Task: estimate the transition-state theory on rev-vdW-DF2//r2SCAN+rVV10 result for the reaction MoCl5 → MoCl4* + Cl* at a full inhibitor layer of acetylacetone (enol) (bound by Hacac → C5H7O2* + ½ H2; 2.5 per nm²) on bare Ru(0001) (1.57 nm² cell, gas at 10 Pa) (remark: not checked against measurements; from a constrained structure, not a true saddle; its electronic state is in doubt; the adsorbed precursor is ionized, so this holds only at about one per cell; the inhibitors move aside, over an unknown barrier; the rate leaves out the wait in a deeper state, so may be far too fast; the top may be a constrained point on the way into the layer; with estimated vibrations).
Answer: log10 of the net rate per site in s⁻¹, ignoring competing reactions (250 °C) 4.1, log10 of the net rate per site in s⁻¹, ignoring competing reactions (400 °C) 3.9 and log10 of the net rate per site in s⁻¹, ignoring competing reactions (550 °C) 3.4

Task: estimate the transition-state theory on r2SCAN+rVV10 result for the reaction SiH2I2 → SiHI2* + H* at a full inhibitor layer of butanethiol (bound by BuSH → C4H9S* + ½ H2; 6.1 per nm²) on bare Cu(111) (1.48 nm² cell, gas at 10 Pa) (remark: not checked against measurements; a higher saddle may lie on the way; an unconfirmed saddle; assumes that the H is carried off; other bonds change too; the inhibitors move aside, over an unknown barrier; with estimated vibrations).
Answer: log10 of the net rate per site in s⁻¹, ignoring competing reactions (250 °C) -18.9, log10 of the net rate per site in s⁻¹, ignoring competing reactions (400 °C) -14.5 and log10 of the net rate per site in s⁻¹, ignoring competing reactions (550 °C) -11.6

Q: What does transition-state theory on optB88-vdW//r2SCAN+rVV10 give for the reaction [S]* + MoF6 → F* + [S]MoF5* at a full inhibitor layer of butanethiol (bound by BuSH → C4H9* + S* + ½ H2; 2.7 per nm²) on clean tungsten (110) surface (cell footprint 1.48 nm², gas pressure set to 10 Pa) (remark: not checked against measurements; from a constrained structure, not a true saddle; the product can fall back, so it assumes a further step that takes 1 s; with estimated vibrations)?
A: The log10 of the net rate per site in s⁻¹, ignoring competing reactions (250 °C) is -5.3, the log10 of the net rate per site in s⁻¹, ignoring competing reactions (400 °C) is -4.1 and the log10 of the net rate per site in s⁻¹, ignoring competing reactions (550 °C) is -4.0.

Task: estimate the transition-state theory on optB88-vdW//r2SCAN+rVV10 result for the reaction N-[C3H7Cl2Si]* + HfCp(NMe2)3 → N-Hf(C5H5)(NMe2)2* + [C3H7Cl2Si]NMe2 (HfCp(NMe2)3 = (cyclopentadienyl)tris(dimethylamido)hafnium) at a full inhibitor layer of trichloro(propyl)silane (bound by Si(nPr)Cl3 + H* → SiC3H7Cl2* + HCl; 2.6 per nm²) on amorphous Si3N4 with 4.3×10¹⁴ cm⁻² NH2 and 4.3×10¹⁴ cm⁻² NH (cell footprint 1.16 nm², gas pressure set to 10 Pa) (remark: not checked against measurements; from a constrained structure, not a true saddle; its edge-sharing tetrahedra may be unusually reactive; one patch of a glass that a learned potential made; the final products' energy is unknown; the slab has a lower form; with estimated vibrations).
Answer: log10 of the net rate per site in s⁻¹, ignoring competing reactions (150 °C) -78.8, log10 of the net rate per site in s⁻¹, ignoring competing reactions (250 °C) -64.6 and log10 of the net rate per site in s⁻¹, ignoring competing reactions (350 °C) -54.9

Task: estimate the transition-state theory on r2SCAN+rVV10 result for the reaction ZnEt2 → C4H9Zn* + H* (by C-H scission; ZnEt2 = diethylzinc) at a full inhibitor layer of (dimethylamino)trimethylsilane (bound by SiMe3(NMe2) → SiC5H14N* + ½ H2; 2.0 per nm²) on clean molybdenum (110) surface (cell footprint 1.54 nm², gas pressure set to 10 Pa) (remark: not checked against measurements; an unconfirmed saddle; other bonds change too; the inhibitors move aside, over an unknown barrier; with estimated vibrations).
Answer: log10 of the net rate per site in s⁻¹, ignoring competing reactions (150 °C) 4.4, log10 of the net rate per site in s⁻¹, ignoring competing reactions (250 °C) 4.3 and log10 of the net rate per site in s⁻¹, ignoring competing reactions (350 °C) 4.3

Task: estimate the transition-state theory on r2SCAN+rVV10 result for the reaction MoO2Br2 → MoO2Br* + Br* on non-crystalline Al2O3 with 7.2 surface OH groups per square nanometer (cell footprint 1.11 nm², gas pressure set to 10 Pa) (remark: this method missed its lab check on sticking probabilities; includes a surface proton's move; one patch of a glass that a learned potential made; other bonds change too; the product can fall back, so it assumes a further step that takes 1 s; the slab has a lower form; with estimated vibrations).
Answer: log10 of the net rate per site in s⁻¹, ignoring competing reactions (150 °C) -0.9, log10 of the net rate per site in s⁻¹, ignoring competing reactions (250 °C) -0.2, log10 of the net rate per site in s⁻¹, ignoring competing reactions (350 °C) -1.4 and log10 of the net rate per site in s⁻¹, ignoring competing reactions (450 °C) -3.2

Q: What does transition-state theory on rev-vdW-DF2//r2SCAN+rVV10 give for the reaction Mo(NMe2)4 → C8H23MoN4* + H* (by C-H scission, on the surface's metal atoms; Mo(NMe2)4 = tetrakis(dimethylamido)molybdenum) at a full inhibitor layer of acetic acid (bound by AcOH → C2H3O2* + ½ H2; 5.6 per nm²) on bare TiN(100) surface (cell footprint 1.78 nm², gas pressure set to 10 Pa) (remark: not checked against measurements; from a constrained structure, not a true saddle; its electronic state is in doubt; the final products' energy is unknown; with estimated vibrations)?
A: The log10 of the net rate per site in s⁻¹, ignoring competing reactions (150 °C) is -42.4, the log10 of the net rate per site in s⁻¹, ignoring competing reactions (250 °C) is -35.6 and the log10 of the net rate per site in s⁻¹, ignoring competing reactions (350 °C) is -30.9.

Q: What does transition-state theory on HSE06-D3(BJ)//r2SCAN+rVV10 give for the reaction Mo(CO)6 → Mo(CO)5* + CO on amorphous SiO2 with 4.1 F per nm² (1.45 nm² cell, gas at 10 Pa) (remark: r2SCAN+rVV10 missed its lab check on sticking probabilities; one patch of a glass that a learned potential made; the saddle may be that of another motion; the slab has a lower form)?
A: The log10 of the net rate per site in s⁻¹, ignoring competing reactions (150 °C) is -9.8, the log10 of the net rate per site in s⁻¹, ignoring competing reactions (250 °C) is -7.7, the log10 of the net rate per site in s⁻¹, ignoring competing reactions (350 °C) is -6.3 and the log10 of the net rate per site in s⁻¹, ignoring competing reactions (450 °C) is -5.2.

Task: estimate the transition-state theory on optB88-vdW//r2SCAN+rVV10 result for the reaction AlMe2(OiPr) → AlMe(OiPr)* + Me* (AlMe2(OiPr) = isopropoxodimethylaluminium) on Cu2O(100) with 5.6 bridging OH per nm² (a model of copper's native oxide) (1.43 nm² cell, gas at 10 Pa) (remark: r2SCAN+rVV10 missed its lab check on sticking probabilities; includes a rearrangement of the surface; the product can fall back, so it assumes a further step that takes 1 s; with estimated vibrations).
Answer: log10 of the net rate per site in s⁻¹, ignoring competing reactions (150 °C) -1.1, log10 of the net rate per site in s⁻¹, ignoring competing reactions (250 °C) -1.0, log10 of the net rate per site in s⁻¹, ignoring competing reactions (350 °C) -3.0 and log10 of the net rate per site in s⁻¹, ignoring competing reactions (450 °C) -4.7

Task: estimate the transition-state theory on ωB97M-V//r2SCAN+rVV10 result for the reaction OH* + BuSH → SBu* + H2O (BuSH = butanethiol) on amorphous Ta2O5 with 4.7 OH per nm² (1.27 nm² cell, gas at 10 Pa) (remark: r2SCAN+rVV10 missed its lab check on sticking probabilities; a lower path may exist; one patch of a glass that a learned potential made; the slab has a lower form).
Answer: log10 of the net rate per site in s⁻¹, ignoring competing reactions (150 °C) -2.6, log10 of the net rate per site in s⁻¹, ignoring competing reactions (250 °C) -2.0, log10 of the net rate per site in s⁻¹, ignoring competing reactions (350 °C) -1.9 and log10 of the net rate per site in s⁻¹, ignoring competing reactions (450 °C) -1.9

Q: What does transition-state theory on r2SCAN+rVV10 give for the reaction O-H* + MoO2Cl2 → O-MoO2Cl* + HCl at a full inhibitor layer of trimethoxy(propyl)silane (bound by Si(nPr)(OMe)3 + H* → SiC5H13O2* + CH4O; 2.5 per nm²) on non-crystalline HfO2 with 6.7 surface OH groups per square nanometer (cell footprint 1.19 nm², gas pressure set to 10 Pa) (remark: not checked against measurements; from a constrained structure, not a true saddle; one patch of a glass that a learned potential made; other bonds change too; with estimated vibrations)?
A: The log10 of the net rate per site in s⁻¹, ignoring competing reactions (250 °C) is -5.7, the log10 of the net rate per site in s⁻¹, ignoring competing reactions (400 °C) is -4.6 and the log10 of the net rate per site in s⁻¹, ignoring competing reactions (550 °C) is -3.9.

Q: What does transition-state theory on r2SCAN+rVV10 give for the reaction C4H10O3P* + H2O → BuPO3H2 + OH* at a full inhibitor layer of butylphosphonic acid (bound by BuPO3H2 + OH* → PC4H10O3* + H2O; 3.4 per nm²) on non-crystalline TiO2 with 4.1 surface OH groups per square nanometer (cell footprint 1.46 nm², gas pressure set to 10 Pa) (remark: this method missed its lab check on layers' densities and losses; an unconfirmed saddle; one patch of a glass that a learned potential made; the loss may only thin the layer; the products lie above the transition state; the saddle covers only an earlier part of the step; the saddle covers only part of the step; the top comes before the co-reactant splits; with estimated vibrations)?
A: The log10 of the net rate per site in s⁻¹, ignoring competing reactions (150 °C) is -11.9, the log10 of the net rate per site in s⁻¹, ignoring competing reactions (250 °C) is -9.3, the log10 of the net rate per site in s⁻¹, ignoring competing reactions (350 °C) is -7.5 and the log10 of the net rate per site in s⁻¹, ignoring competing reactions (450 °C) is -6.1.

Task: estimate the transition-state theory on r2SCAN+rVV10 result for the reaction O-H* + Si(nPr)(OMe)3 → O-Si(nPr)(OMe)2* + MeOH (Si(nPr)(OMe)3 = trimethoxy(propyl)silane) on model native oxide of W: a-WO3, 4.1 OH nm⁻² (cell footprint 1.46 nm², gas pressure set to 10 Pa) (remark: this method missed its lab check on sticking probabilities; a higher saddle may lie on the way; an upper limit; no saddle was found; one patch of a glass that a learned potential made).
Answer: log10 of the net rate per site in s⁻¹, ignoring competing reactions (150 °C) 4.3, log10 of the net rate per site in s⁻¹, ignoring competing reactions (250 °C) 4.3, log10 of the net rate per site in s⁻¹, ignoring competing reactions (350 °C) 4.2 and log10 of the net rate per site in s⁻¹, ignoring competing reactions (450 °C) 4.2